CaNiGe2 (space group Cmcm); DFT-r2SCAN; Ni quadrupolar coupling magnitude: 10.1 MHz; highest zero-field quadrupole resonance frequency of the Ni nuclei: 5.73 MHz